* baddeleyite (zirconium dioxide), Ga_Zr–Al_Zr, charge -1, spin 1/2, about C1 symmetry, nucleus: O with 1 Ga at 1.91 Å and 2 Zr at 2.13 to 2.19 Å, 2.56 Å from the atom with the most spin: HSE06 (remark: this charge is never the stable one) net p spin on the atom (in its PAW sphere) 0.063 electrons